First-principles data

[DFT-HSE06] Ge3Sb4O12 (I-43d), (110) surface, ending in O over half a plane of Sb, O and Ge, from the bulk band edges: ionization energy = 7.20 eV